* Al2Mg6Sr (P4/mmm, no. 123): PBEsol C33 49.11 GPa, C44 30.71 GPa, Poisson's ratio (Hill) 0.270, longitudinal wave speed cL in a polycrystal 5.539 km s⁻¹, transverse sound velocity vt of the polycrystalline aggregate 3.108 km s⁻¹, θD^el 357.0 K
* Na2KSb (R3m, no. 160): PBEsol C33 14.78 GPa, C44 4.37 GPa, Poisson's ratio (Hill) 0.227, longitudinal wave speed cL in a polycrystal 3.114 km s⁻¹, transverse sound velocity vt of the polycrystalline aggregate 1.850 km s⁻¹, θD^el 185.2 K
* Ga2ZnPd4Sc (P4/mmm, no. 123): HSE06 C33 168.1 GPa, C44 61.98 GPa, Poisson's ratio (Hill) 0.381, longitudinal wave speed cL in a polycrystal 4.566 km s⁻¹, transverse sound velocity vt of the polycrystalline aggregate 2.004 km s⁻¹, θD^el 272.0 K
* NiFe3Hf8 (P422, no. 89): r2SCAN C33 236.4 GPa, C44 35.86 GPa, Poisson's ratio (Hill) 0.367, longitudinal wave speed cL in a polycrystal 3.920 km s⁻¹, transverse sound velocity vt of the polycrystalline aggregate 1.795 km s⁻¹, θD^el 229.9 K